Calculated properties

## Mo(111) with adsorbed NO
detailed balance with unit sticking on rev-vdW-DF2 results
remark: this method missed its lab check on binding energies
log10 of the desorption rate constant in s⁻¹ (200 °C): -20.4
log10 of the desorption rate constant in s⁻¹ (300 °C): -13.9
log10 of the desorption rate constant in s⁻¹ (400 °C): -9.3

## Si(CH3)3(N(C(CH3)(NCH3))(CH3)) on Ru(0001)
detailed balance with unit sticking on r2SCAN+rVV10//rev-vdW-DF2 results
remark: the same calculation in rev-vdW-DF2 missed its lab check on binding energies
log10 of the desorption rate constant in s⁻¹ (200 °C): -4.4
log10 of the desorption rate constant in s⁻¹ (300 °C): 0.2
log10 of the desorption rate constant in s⁻¹ (400 °C): 3.4